At the HSE06-D3(BJ)//r2SCAN+rVV10 level, the reaction O-H* + Hf(NMe2)4 → O-Hf(NMe2)3* + HNMe2 (Hf(NMe2)4 = tetrakis(dimethylamido)hafnium) at a full inhibitor layer of tris(dimethylamino)(methyl)silane (bound by SiMe(NMe2)3 + H* → SiC5H15N2* + C2H7N; 1.4 per nm²) on amorphous SiO₂ with 4.1×10¹⁴ OH/cm² (1.45 nm² cell) (remark: not checked against measurements; one patch of a glass that a learned potential made; the slab has a lower form) shows an E_TS relative to the separated reactants of -0.43 eV, an E_a from the adsorbed state of 0.56 eV, an E(adsorbed products) − E(separated reactants) of -1.14 eV and a ΔE, separated reactants → separated products of -0.95 eV.